Computed values

Within DFT-LDA, WTiIr<sub>2</sub>O<sub>8</sub> (space group Cmm2) (+1% (100) biaxial strain) is found to have an energy relative to the unstrained cell of 4.024 meV/atom and a mean in-plane stress, positive in tension of 5.986 GPa.
ZnFeO<sub>2</sub> (space group Pmmm) was studied in EV93, where its density of states within about 0.4 eV of the Fermi level equals 0.477 states/eV per atom and its largest spin moment on one atom equals 3.486 μB.
AgCo<sub>4</sub>Ni<sub>3</sub> (space group P3m1) was studied in DFT (PBEsol), where its volume equals 11.2 Å³/atom.
urea (CH<sub>4</sub>N<sub>2</sub>O) was studied in HSE06+D3, where its mean electron mass equals 0.78 m_e.
Within rev-vdW-DF2, Sn<sub>2</sub>S<sub>3</sub>Se (space group P-1) (-1.2% (001) biaxial strain) (remark: doubtful) is found to have a mean electron mass of 0.35 m_e.
WAs<sub>2</sub> (space group C2/m) was studied in WC (remark: doubtful: it includes the strain energy of another functional's geometry), where its energy of formation equals -0.11 eV/atom.
Within SOGGA, CsGdTe<sub>2</sub> (space group P6<sub>3</sub>/mmc) is found to have a net moment of 1.75 μB/atom.
Within DFT-LDA, NiAu<sub>2</sub> (space group Cmcm) is found to have a reflectance at 589 nm of 62.06 %, a refractive index at 589 nm of 2.513, an extinction coefficient at 589 nm of 3.762, a refractive index at 193 nm of 1.392 and an extinction coefficient at 193 nm of 1.692.
BaSiH<sub>6</sub> (space group Fm-3m) was studied in PET-MAD-S 1.6 (machine-learned potential), where its lowest optical phonon at the zone centre (negative if imaginary) equals -292.1 cm⁻¹.
Within SCAN+rVV10, CdHg<sub>2</sub>Zn<sub>3</sub>Se<sub>6</sub> (space group Pmm2) is found to have a median energy of the optical transitions of 4.356 eV.
MgZnSe<sub>2</sub> (space group Cm) was studied in HSE06 hybrid DFT, where its energy relative to the Pmc21 order equals 4.068 meV/atom.
Within HSE06 hybrid DFT, Pd<sub>2</sub>Cu<sub>7</sub>Sn<sub>3</sub> (space group Imm2) is found to have a calculated band gap of 0.00 eV.
Within DFT (PBEsol), Ga<sub>2</sub>Al<sub>3</sub>BAs<sub>6</sub> (space group Cm) (+2.4% (010) biaxial strain) is found to have a hole mass (harmonic mean over directions) of 0.126 m_e, an energy relative to the unstrained cell of 12.53 meV/atom and a mean in-plane stress, positive in tension of 3.861 GPa.
Within SevenNet-l3i5 (machine-learned potential), CrRh<sub>4</sub>CuAl<sub>2</sub> (space group P4/mmm) is found to have a volume of 13.4 Å³/atom.
SnGe<sub>9</sub> (space group I-4m2) was studied in MACE-MPA-0 (machine-learned potential), where its volume equals 24.4 Å³/atom.
Within HSE06+D3, bromoform (CHBr<sub>3</sub>) (space group P6<sub>3</sub>) (pressurized to 1.5 GPa) is found to have a lowest optical phonon at the zone centre (negative if imaginary) of 36.16 cm⁻¹.
Within HSE06 hybrid DFT, Zr<sub>2</sub>Ti<sub>2</sub>C<sub>3</sub>N (space group R-3m) is found to have a density of states within about 0.2 eV of the Fermi level of 0.175 states/eV per atom.
Ta<sub>4</sub>CoNi (space group Cccm) was studied in PET-OMat-S (machine-learned potential), where its bulk modulus equals 209 GPa.
Within rVV10, Sn3PtSSe7 (space group Cm) is found to have a lowest optical phonon at the zone centre (negative if imaginary) of 25.72 cm⁻¹.
Within SCAN+rVV10, Zr3Sc3Rh4In6 (space group Amm2) is found to have a calculated band gap of 0.00 eV.
ZrO<sub>2</sub> (space group C2/m) was studied in DFT (PBEsol), where its energy relative to the P3121 structure equals -285.5 meV/atom.
Within DFT (PBEsol), Cu<sub>2</sub>Cd<sub>2</sub>SSe<sub>3</sub> (space group Cmmm) is found to have an energy of formation of -0.16 eV/atom.
Ba4Si3O10 (space group I4/mmm) was studied in HSE06 hybrid DFT, where its calculated band gap equals 3.97 eV.
Mn<sub>4</sub>PAs<sub>3</sub> (space group Pm) was studied in MACE-MPA-0 (machine-learned potential), where its lowest optical phonon at the zone centre (negative if imaginary) equals 127.5 cm⁻¹.